Calculated properties

Task: estimate the hybrid DFT (HSE06) result for Sc2S2Se (space group P-3m1, no. 164).
Answer: theoretical Eg^dir 2.325 eV